{"formula": "Sr8MnFe7O24", "sg": "#221", "xc": "HSE06", "calculated single-spin-channel band gap [eV]": 1.76}
{"formula": "Zr6CuO", "sg": "#2", "xc": "r2SCAN", "Im ε_inter at ħω = 3 eV": 15, "Im ε_inter at ħω = 5 eV": 7.9}
{"formula": "RaEuBr4", "sg": "#15", "xc": "r²SCAN+rVV10 shifted to the HSE06 gap", "refractive index nb at 589 nm": 1.81, "refractive index at 589 nm for light polarized almost perpendicular to the bc plane": 1.82, "589 nm refractive index for polarization 3° off the c-axis": 1.98}
{"formula": "La8Ag2Al", "sg": "#12", "xc": "r2SCAN", "mean La Bader volume [Å3]": 31.3, "mean Ag Bader volume [Å3]": 32.3, "mean Al Bader volume [Å3]": 38.5}
{"formula": "Ca2YSbO6", "sg": "#148", "xc": "r2SCAN", "energy spacing of the two uppermost valence bands [eV]": 0.13}
{"formula": "La5Mo2O12", "sg": "P1", "xc": "r²SCAN+U", "electron DOS effective mass [m_e]": 7.3, "effective conduction band density of states (300 K) [per cm³]": 5e+20, "energy separation to the next conduction band of the same spin [eV]": 0.12, "valence-band hole effective mass [m_e]": 16, "hole DOS effective mass [m_e]": 10, "Nv at 300 K [per cm³]": 8.4e+20}
{"formula": "K2MgMnF6", "sg": "#123", "xc": "r²SCAN+U", "c-axis hole mass mh,c [m_e]": 2.4}
{"formula": "CsRbTcF6", "sg": "P-31c", "xc": "r2SCAN", "net spin moment [μ_B/atom]": 0.33}
{"formula": "Cs4TeO5", "sg": "#79", "xc": "r²SCAN shifted to the HSE06 gap", "refractive index at 589 nm (E ⊥ c)": 1.81, "refractive index along the c axis at 589 nm": 1.73}
{"formula": "AgAlSiS4", "sg": "#82", "xc": "r2SCAN", "electron DOS effective mass [m_e]": 0.61, "effective conduction band density of states (300 K) [per cm³]": 1.2e+19, "CB1–CB2 separation [eV]": 0.01, "valence-band hole effective mass [m_e]": 2.3, "hole DOS effective mass [m_e]": 6.4, "Nv at 300 K [per cm³]": 4e+20}
{"formula": "FrZnVP6O18", "sg": "P1", "xc": "r²SCAN+U", "mean Fr Bader volume [Å3]": 43.1, "mean Zn Bader volume [Å3]": 8.3, "mean V Bader volume [Å3]": 8.0, "mean P Bader volume [Å3]": 2.9, "mean O Bader volume [Å3]": 16.6}
{"formula": "Ca2CoF6", "sg": "P21/c", "xc": "r²SCAN+U", "magnitude of the Co quadrupole coupling constant [MHz]": 105, "highest Co NQR frequency [MHz]": 21.4}
{"formula": "Sr2AgGe3", "sg": "#69", "xc": "r2SCAN", "average imaginary part of the interband relative permittivity (800–2500 nm)": 15}
{"formula": "KHgSbS3", "sg": "C2/c", "xc": "r²SCAN+rVV10", "elastic tensor component C44 [GPa]": 10.6, "elastic tensor component C55 [GPa]": 12.7, "elastic tensor component C66 [GPa]": 18.0, "elastic tensor component C15 [GPa]": 0.1, "elastic tensor component C25 [GPa]": -0.1, "elastic tensor component C35 [GPa]": -0.9}
{"formula": "SrCa2MoN4", "sg": "#61", "xc": "r²SCAN shifted to the HSE06 gap", "direct absorption onset at α = 1 μm⁻¹ [eV]": 3.52, "calculated E_onset − Eg [eV]": 0.07, "direct absorption onset at α = 10 μm⁻¹ [eV]": 3.66, "α at 589 nm (direct transitions only) [per μm]": 0.00, "limiting efficiency of a 0.5-micrometre-thick solar cell based on the direct absorption spectrum [%]": 1.2}
{"formula": "Ca2Pd4Sb3As", "sg": "#115", "xc": "r2SCAN", "reflection dip wavelength λ_dip [nm]": 460, "R_min at the reflectivity dip [%]": 26}
{"formula": "BaRhGa6", "sg": "P4/mmm", "xc": "r2SCAN", "Im ε_inter at ħω = 0.5 eV": 66, "Im ε_inter at ħω = 0.75 eV": 60, "Im ε_inter at ħω = 1 eV": 44, "Im ε_inter at ħω = 1.25 eV": 27, "Im ε_inter at ħω = 1.5 eV": 21, "Im ε_inter at ħω = 2 eV": 18}
{"formula": "BaW16O42(P2O7)2", "sg": "C2/m", "xc": "r²SCAN+U", "O 2p electron count per atom (filled states)": 4.8, "centre of gravity of the occupied O 2p states with respect to the Fermi energy [eV]": -5.57}
{"formula": "UFe4P12", "sg": "#204", "xc": "r2SCAN", "P 3p electron count per atom (filled states)": 3.4, "occupied P 3p band centre relative to the VBM [eV]": -4.23}
{"formula": "FrMnF3", "sg": "#221", "xc": "HSE06", "calculated band gap Eg [eV]": 5.85}
{"formula": "NbVMo3", "sg": "#63", "xc": "r2SCAN", "bulk resistivity times mean free path along the axis where the product is largest [×10⁻¹⁶ Ω m²]": 9.89}
{"formula": "Ti6RhP2", "sg": "P-62m", "xc": "r2SCAN", "plasma energy ħω_p [eV]": 3.17, "Fermi velocity vF (rms) [×10⁵ m/s]": 2.53, "ρ·λ [×10⁻¹⁶ Ω m²]": 13.1, "minimum unscreened plasma frequency [eV]": 2.34, "highest plasma frequency ωp in any direction [eV]": 4.38, "ρλ product along the best axis [×10⁻¹⁶ Ω m²]": 7.15}
{"formula": "HgIrCl6", "sg": "C2", "xc": "HSE06", "calculated band gap Eg [eV]": 0.47}
{"formula": "MgSnO3", "sg": "Pnma", "xc": "r2SCAN", "mh* along b [m_e]": 1.9, "mh* along a [m_e]": 5.6, "c-axis hole mass mh,c [m_e]": 22}